ordered Sn0.5Si0.5O2 in #20 by DFT-PBE => electron band mass 0.58 mₑ
Sb2SSeI2 in Pmc21 by PBE+D3(BJ) => a-axis lattice constant 4.081 Å, lattice constant b 10.26 Å, lattice parameter c 8.550 Å, density ρ 5.646 g/cm³, average nearest-neighbor distance 2.765 Å, average interlayer spacing 10.26 Å
TaVP2O10 in Cm by PET-OMat-S (machine-learned potential) => mean atomic volume 13.0 Å3/atom
TiCo6Si2Ge4 in #187 by DFT (LDA) (remark: doubtful: it includes the strain energy of another functional's geometry) => E_form -0.52 eV/atom
L21 NbRu2Al, (110)-oriented surface, 4.4 Å film by DFT-PBEsol (remark: doubtful: it includes the strain energy of another functional's geometry) => E_surf 2.67 J m⁻²
Co2AgCu in Cm, (010) surface, 7.7 Å film by EAM (force field) => E_surf 1.61 J m⁻²
CoNiB in #69, (110)-oriented surface, 5.3 Å film by DFT-PBEsol => N(E) within ~0.2 eV of E_F 1.045 states/eV per atom, degree of spin polarisation around E_F -42.51 %, largest on-site spin moment 1.042 μB
CuAlTe2 in P3m1 by SCAN => E_form -0.29 eV/atom
IrPdGe in #129, Au_Pd center, 1 in 8 by DFT-r2SCAN => N(E) within ~0.4 eV of E_F 0.571 states/eV per atom
ordered Ge0.5Si2.5N4 in #82, neutral V_N center (next to 1 Ge and 2 Si), 28-atom cell, from the pure elements by DFT-PBEsol (remark: doubtful: it includes the strain energy of another functional's geometry) => defect formation enthalpy ΔH_f 4.45 eV
GeSb2Se4 in #160, neutral V_Ge center, 28-atom cell by rVV10 => computed largest eigenvalue gap in the neighborhood of the Fermi level 0.277 eV, computed HOMO-LUMO energy gap ΔE_HL 0.000 eV
Sc3RuC4 in #71, (100)-oriented surface, 8.2 Å film by DFT-PBEsol => average nearest-neighbor distance 1.846 Å, slab thickness d between the centres of the outermost atoms 6.493 Å, closest atom–atom distance 1.350 Å